DFT results

Compound & Space group & Case & Functional & Remark & Result \\
\hline
La3PSe2 & Immm, #71 & (001) facet, 12.8 Å thick & PBEsol & - & density of states within about 0.2 eV of the Fermi level 0.486 states/eV per atom \\
La3Al2Sn2 & Immm, #71 & (100) facet, 4.4 Å thick & PBEsol & - & density of states within about 0.2 eV of the Fermi level 1.236 states/eV per atom \\
WCo8 & I4/mmm & (001) surface, 3.5 Å film & HSEsol & - & density of states within about 0.2 eV of the Fermi level 0.149 states/eV per atom; spin polarisation near the Fermi level -33.50 %; largest spin moment on one atom 2.169 μB \\
Mg2PdAu6 & C2/m, #12 & - & PBEsol & - & density of states within about 0.2 eV of the Fermi level 0.285 states/eV per atom; shear modulus (Hill average) 37.63 GPa; Young's modulus (Hill average) 103.7 GPa; Poisson's ratio (Hill average) 0.377; longitudinal speed of sound in a polycrystal 3.590 km/s; transverse speed of sound in a polycrystal 1.593 km/s \\
AgCu4 & C2/m, #12 & (001) facet, 8.2 Å thick & r²SCAN & doubtful & density of states within about 0.2 eV of the Fermi level 0.349 states/eV per atom \\
Cu3Au-type NbIr3 & - & (311) facet, 5.9 Å thick & PBEsol & - & density of states within about 0.2 eV of the Fermi level 1.146 states/eV per atom \\
LaRhGe & - & thin (11-20)-oriented layer, ca. 8 Å thick, in the ordered crystal's own setting & r²SCAN & - & density of states within about 0.2 eV of the Fermi level 0.683 states/eV per atom \\
AgBi2F8 & C2/m & (110) surface, 3.5 Å film & PBEsol & - & density of states within about 0.2 eV of the Fermi level 0.426 states/eV per atom \\